Calculated properties

InPt₇ in Fm-3m, same cell size and shape as Hg₇In by DFT-HSE06 => calculated Eg 0.00 eV